Computed values

formula	case	theory	remark	log₁₀ of the surface reaction rate constant k (s⁻¹) from the adsorbed state at 25 °C	log₁₀ of the surface reaction rate constant k (s⁻¹) from the adsorbed state at 250 °C	log₁₀ of the surface reaction rate constant k (s⁻¹) from the adsorbed state at 600 °C
(101) face of α-cristobalite SiO2 carrying 4.9 NH2 per nm²	etch step (*O)2SiF2 + HF(g) + HF(g) → (*O)SiF3 + *OH + HF(g) (HF breaking the Si-O back bond, with a second HF as the proton's relay; once the site has reacted with 1 HF), 1.63 nm² cell	transition-state theory on HSE06-D3(BJ)//r2SCAN+rVV10 with a CCSD(T) cluster correction	r2SCAN+rVV10 missed its lab check on barriers; a higher saddle may lie on the way; the surface is metastable, as it has a lower form	-15.0	-3.4	2.8